DFT results

a-InGaZnO (In:Ga:Zn = 1:3:6), O atom (bonded to 1 In and 2 Zn at 1.84 to 2.05 Å), pristine structure from quench run 8 by r2SCAN (remark: such values missed their lab check; a learned potential made the glass) => ¹⁷O quadrupole coupling constant (C_Q) 5.14 MHz, electric field gradient asymmetry parameter 0.61
amorphous InGaZnO4 of low density (5.24 g/cm³), O atom (bonded to 1 In and 2 Ga; 3.84 Å from the defect) at interstitial H (charge -1; as a hydroxyl; nearest metals Zn at 2.5 Å, Zn at 2.6 Å, In at 2.8 Å, Ga at 2.9 Å and Zn at 3.1 Å) by HSE06 on r²SCAN geometries (remark: such values missed their lab check; a learned potential made the glass; the structure isn't a minimum in HSE06; metals trap two of the electrons, and in HSE06 such forms are almost never as stable as charge +1; the sign means little, as η is near 1) => ¹⁷O quadrupole coupling constant (C_Q) 4.74 MHz
amorphous In-Ga oxide (In:Ga = 1:2), O atom (bonded to 3 Ga at 1.79 to 2.08 Å), defect-free, quenched sample 4 by HSE06 on r²SCAN geometries (remark: such values missed their lab check; a learned potential made the glass) => ¹⁷O quadrupole coupling constant (C_Q) 4.87 MHz
amorphous In-Ga-Zn oxide (In:Ga:Zn = 1:2:1), O atom (bonded to 1 In and 2 Ga at 1.85 to 2.19 Å), defect-free, quenched sample 5 by HSE06 on r²SCAN geometries (remark: such values missed their lab check; a learned potential made the glass) => ¹⁷O quadrupole coupling constant (C_Q) -3.74 MHz
amorphous Ga<sub>2</sub>O<sub>3</sub>, O atom (bonded to 3 Ga; 3.32 Å from the defect) at an O vacancy (charge +2; the missing O was bonded to 3 Ga; nearest metals Ga at 1.7 Å, Ga at 2.0 Å, Ga at 2.8 Å, Ga at 3.3 Å and Ga at 3.3 Å) by r2SCAN (remark: such values missed their lab check; a learned potential made the glass; includes a lasting rearrangement of the glass) => ¹⁷O quadrupole coupling constant (C_Q) 5.25 MHz, electric field gradient asymmetry parameter 0.30
Ga-Zn-O in the amorphous phase (Ga:Zn at. ratio 1:2), O atom (bonded to 4 Zn; 3.63 Å from the defect) at interstitial H (charge -1; as a hydroxyl; nearest metals Zn at 2.2 Å, Zn at 2.4 Å, Zn at 2.4 Å, Zn at 2.4 Å and Zn at 2.7 Å) by r2SCAN (remark: such values missed their lab check; a learned potential made the glass; metals trap two of the electrons, and in HSE06 such forms are almost never as stable as charge +1; includes a lasting rearrangement of the glass) => ¹⁷O quadrupole coupling constant (C_Q) -2.08 MHz, electric field gradient asymmetry parameter 0.79
In-Ga-O in the amorphous phase (In:Ga at. ratio 3:1), O atom (bonded to 2 In and 1 Ga; 2.65 Å from the defect) at interstitial H (charge +1; as a hydroxyl; nearest metals Ga at 2.2 Å, In at 2.6 Å, In at 3.0 Å, Ga at 3.1 Å and In at 3.2 Å) by r2SCAN (remark: such values missed their lab check; a learned potential made the glass) => ¹⁷O quadrupole coupling constant (C_Q) 4.36 MHz, electric field gradient asymmetry parameter 0.34
In-Zn-O in the amorphous phase (In:Zn at. ratio 1:3), O atom (bonded to 1 In and 3 Zn; 3.10 Å from the defect) at an O vacancy (charge 0; the missing O was bonded to 1 In and 3 Zn; nearest metals In at 1.7 Å, Zn at 1.8 Å, Zn at 2.1 Å, Zn at 2.5 Å and In at 3.3 Å) by r2SCAN (remark: such values missed their lab check; a learned potential made the glass; it may ionize in a larger cell) => ¹⁷O quadrupole coupling constant (C_Q) -1.88 MHz, electric field gradient asymmetry parameter 0.58
a-InGaZnO (In:Ga:Zn = 1:3:2), O atom (bonded to 2 Ga and 1 Zn; 3.69 Å from the defect) at interstitial H (charge -1; as a hydroxyl; nearest metals Ga at 2.4 Å, Zn at 2.4 Å, In at 2.7 Å, Ga at 3.0 Å and Ga at 3.0 Å) by r2SCAN (remark: such values missed their lab check; a learned potential made the glass; metals trap two of the electrons, and in HSE06 such forms are almost never as stable as charge +1) => ¹⁷O quadrupole coupling constant (C_Q) 4.94 MHz, electric field gradient asymmetry parameter 0.43
amorphous In-Ga-Zn oxide (In:Ga:Zn = 2:3:1), O atom (bonded to 1 In and 2 Ga at 1.84 to 2.11 Å) (the higher in coupling of 2 such), defect-free, quenched sample 6 by HSE06 on r²SCAN geometries (remark: such values missed their lab check; a learned potential made the glass) => ¹⁷O quadrupole coupling constant (C_Q) 4.52 MHz
In-Zn-O in the amorphous phase (In:Zn at. ratio 1:2), O atom (bonded to 1 In and 3 Zn; 3.65 Å from the defect) at an O vacancy (charge 0; the missing O was bonded to 5 Zn; nearest metals Zn at 1.7 Å, Zn at 1.8 Å, Zn at 2.0 Å, Zn at 2.1 Å and Zn at 2.5 Å) by LAK on r²SCAN geometries (remark: such values missed their lab check; a learned potential made the glass; it may ionize in a larger cell) => ¹⁷O quadrupole coupling constant (C_Q) -1.09 MHz
a-InGaZnO (In:Ga:Zn = 3:1:1), O atom (bonded to 3 In at 2.03 to 2.10 Å), pristine structure from quench run 8 by r2SCAN (remark: such values missed their lab check; a learned potential made the glass) => ¹⁷O quadrupole coupling constant (C_Q) 4.23 MHz, electric field gradient asymmetry parameter 0.28
a-InGaZnO (In:Ga:Zn = 4:1:1), O atom (bonded to 2 In and 1 Ga; 3.57 Å from the defect) at an O vacancy (charge +2; the missing O was bonded to 2 In, 1 Ga and 1 Zn; nearest metals Zn at 2.2 Å, Ga at 2.3 Å, In at 2.5 Å, In at 2.5 Å and Ga at 3.2 Å) by HSE06 on r²SCAN geometries (remark: such values missed their lab check; a learned potential made the glass; includes a lasting rearrangement of the glass) => ¹⁷O quadrupole coupling constant (C_Q) 5.56 MHz
In-Ga-O in the amorphous phase (In:Ga at. ratio 1:1), O atom (bonded to 1 In and 2 Ga at 1.83 to 2.17 Å), pristine structure from quench run 6 by r2SCAN (remark: such values missed their lab check; a learned potential made the glass) => ¹⁷O quadrupole coupling constant (C_Q) 3.71 MHz, electric field gradient asymmetry parameter 0.52
amorphous Ga-Zn oxide (Ga:Zn = 5:1), O atom (bonded to 3 Ga; 3.92 Å from the defect) at an O vacancy (charge +2; the missing O was bonded to 3 Ga; nearest metals Ga at 1.6 Å, Ga at 2.2 Å, Ga at 2.6 Å, Ga at 3.3 Å and Ga at 3.4 Å) by HSE06 on r²SCAN geometries (remark: such values missed their lab check; a learned potential made the glass; includes a lasting rearrangement of the glass) => ¹⁷O quadrupole coupling constant (C_Q) 4.84 MHz
a-InGaZnO (In:Ga:Zn = 2:1:3), O atom (bonded to 1 In and 3 Zn; 3.58 Å from the defect) at an O vacancy with one H 3.7 Å away (charge +1; as H on metal; the missing O was bonded to 3 In and 2 Zn; the metals nearest to the vacant site are Zn at 2.2 Å, In at 2.2 Å, In at 2.3 Å, In at 2.5 Å and Zn at 2.5 Å) by LAK on r²SCAN geometries (remark: such values missed their lab check; a learned potential made the glass) => ¹⁷O quadrupole coupling constant (C_Q) 2.94 MHz
a-InGaZnO (In:Ga:Zn = 2:1:2), O atom (bonded to 1 In, 1 Ga and 1 Zn; 2.68 Å from the defect) at an O vacancy holding two H (charge +2; as one H on metal and a hydroxyl; the missing O was bonded to 1 In, 1 Ga and 1 Zn; nearest metals Ga at 1.7 Å, In at 2.3 Å, Zn at 2.4 Å, In at 3.3 Å and Zn at 3.4 Å) by r2SCAN (remark: such values missed their lab check; a learned potential made the glass) => ¹⁷O quadrupole coupling constant (C_Q) 5.65 MHz, electric field gradient asymmetry parameter 0.26
a-InGaZnO (In:Ga:Zn = 3:2:1), O atom (bonded to 3 In and 1 Ga; 2.95 Å from the defect) at an O vacancy holding one H (charge -1; as H on metal; the missing O was bonded to 2 In and 1 Ga; nearest metals Ga at 1.7 Å, In at 1.8 Å, In at 2.2 Å, Ga at 3.1 Å and Ga at 3.4 Å) by r2SCAN (remark: such values missed their lab check; a learned potential made the glass; it may ionize in a larger cell; metals trap two of the electrons, and in HSE06 such forms are almost never as stable as charge +1) => ¹⁷O quadrupole coupling constant (C_Q) 3.51 MHz, electric field gradient asymmetry parameter 0.34
amorphous Ga-Zn oxide (Ga:Zn = 1:1), O atom (bonded to 2 Ga and 1 Zn; 3.19 Å from the defect) at interstitial H (charge +1; as a hydroxyl; nearest metals Zn at 2.3 Å, Ga at 2.6 Å, Ga at 2.6 Å, Zn at 2.6 Å and Zn at 2.7 Å) by r2SCAN (remark: such values missed their lab check; a learned potential made the glass) => ¹⁷O quadrupole coupling constant (C_Q) 6.24 MHz, electric field gradient asymmetry parameter 0.46
Ga-Zn-O in the amorphous phase (Ga:Zn at. ratio 1:5), O atom (bonded to 1 Ga and 3 Zn; 3.78 Å from the defect) at an O vacancy holding one H (charge -1; as H on metal; the missing O was bonded to 1 Ga and 3 Zn; nearest metals Ga at 1.6 Å, Zn at 1.8 Å, Zn at 2.1 Å, Zn at 2.7 Å and Ga at 3.2 Å) by LAK on r²SCAN geometries (remark: such values missed their lab check; a learned potential made the glass; metals trap two of the electrons, and in HSE06 such forms are almost never as stable as charge +1) => ¹⁷O quadrupole coupling constant (C_Q) 1.14 MHz
amorphous Ga-Zn oxide (Ga:Zn = 2:1), O atom (bonded to 2 Ga and 1 Zn at 1.83 to 1.97 Å) (the lower in coupling of 2 such), defect-free, quenched sample 4 by r2SCAN (remark: such values missed their lab check; a learned potential made the glass) => ¹⁷O quadrupole coupling constant (C_Q) 4.67 MHz, electric field gradient asymmetry parameter 0.79
In-Ga-O in the amorphous phase (In:Ga at. ratio 2:1), O atom (bonded to 3 In; 2.59 Å from the defect) at an O vacancy holding two H (charge 0; as two H on metals; the missing O was bonded to 1 In and 2 Ga; nearest metals Ga at 2.0 Å, Ga at 2.1 Å, In at 2.4 Å, In at 2.9 Å and Ga at 3.6 Å) by HSE06 on r²SCAN geometries (remark: such values missed their lab check; a learned potential made the glass) => ¹⁷O quadrupole coupling constant (C_Q) 6.26 MHz
amorphous In<sub>2</sub>O<sub>3</sub>, O atom (bonded to 4 In; 3.13 Å from the defect) at an O vacancy holding one H (charge +1; as H on metal; the missing O was bonded to 4 In; nearest metals In at 2.0 Å, In at 2.3 Å, In at 2.4 Å, In at 2.8 Å and In at 4.0 Å) by LAK on r²SCAN geometries (remark: such values missed their lab check; a learned potential made the glass) => ¹⁷O quadrupole coupling constant (C_Q) 3.37 MHz
In-Zn-O in the amorphous phase (In:Zn at. ratio 1:1), O atom (bonded to 3 In and 1 Zn at 2.02 to 2.24 Å), pristine structure from quench run 6 by HSE06 on r²SCAN geometries (remark: such values missed their lab check; a learned potential made the glass) => ¹⁷O quadrupole coupling constant (C_Q) 2.39 MHz
amorphous In-Zn oxide (In:Zn = 2:1), O atom (bonded to 1 In and 2 Zn; 3.73 Å from the defect) at an O vacancy holding one H (charge +1; as H on metal; the missing O was bonded to 4 In; nearest metals In at 2.1 Å, In at 2.2 Å, In at 2.4 Å, In at 2.8 Å and Zn at 3.7 Å) by r2SCAN (remark: such values missed their lab check; a learned potential made the glass; the structure isn't a minimum in HSE06) => ¹⁷O quadrupole coupling constant (C_Q) 4.34 MHz, electric field gradient asymmetry parameter 0.30
In-Zn-O in the amorphous phase (In:Zn at. ratio 5:1), O atom (bonded to 3 In; 2.69 Å from the defect) at two interstitial H from a split H2 (charge 0; as one H on metal and a hydroxyl; the metals nearest to either H are In at 1.8 Å, Zn at 2.3 Å, In at 2.6 Å, In at 2.8 Å and In at 3.2 Å) by LAK on r²SCAN geometries (remark: such values missed their lab check; a learned potential made the glass) => ¹⁷O quadrupole coupling constant (C_Q) 2.62 MHz
In-Zn-O in the amorphous phase (In:Zn at. ratio 1:5), O atom (bonded to 4 Zn; 3.98 Å from the defect) at interstitial H (charge -1; as H on metal; nearest metals Zn at 1.7 Å, Zn at 1.8 Å, Zn at 2.2 Å, Zn at 2.7 Å and Zn at 2.7 Å) by HSE06 on r²SCAN geometries (remark: such values missed their lab check; a learned potential made the glass; usually not the lowest form at this charge) => ¹⁷O quadrupole coupling constant (C_Q) -2.08 MHz
amorphous In-Ga-Zn oxide (In:Ga:Zn = 2:1:1), O atom (bonded to 1 Ga and 2 Zn; to 2 Ga and 2 Zn without the defect; 2.79 Å from the defect) at an O vacancy (charge 0; the missing O was bonded to 1 In, 2 Ga and 1 Zn; nearest metals Ga at 1.6 Å, Ga at 1.6 Å, In at 2.2 Å, Zn at 2.4 Å and In at 3.7 Å) by LAK on r²SCAN geometries (remark: such values missed their lab check; a learned potential made the glass) => ¹⁷O quadrupole coupling constant (C_Q) -3.38 MHz
amorphous In-Ga-Zn oxide (In:Ga:Zn = 1:4:1), O atom (bonded to 2 Ga and 1 Zn; to 3 Ga without the defect; 2.88 Å from the defect) at an O vacancy holding one H (charge -1; as H on metal; the missing O was bonded to 3 Ga; nearest metals Ga at 1.5 Å, Ga at 2.1 Å, Ga at 2.4 Å, Ga at 3.7 Å and Ga at 3.8 Å) by HSE06 on r²SCAN geometries (remark: such values missed their lab check; a learned potential made the glass; metals trap two of the electrons, and in HSE06 such forms are almost never as stable as charge +1) => ¹⁷O quadrupole coupling constant (C_Q) 5.05 MHz
In-Ga-O in the amorphous phase (In:Ga at. ratio 1:5), O atom (bonded to 3 Ga; 2.74 Å from the defect) at an O vacancy (charge +2; the missing O was bonded to 3 Ga; nearest metals Ga at 2.2 Å, Ga at 2.6 Å, Ga at 2.9 Å, Ga at 3.1 Å and Ga at 3.1 Å) by HSE06 on r²SCAN geometries (remark: such values missed their lab check; a learned potential made the glass) => ¹⁷O quadrupole coupling constant (C_Q) 7.14 MHz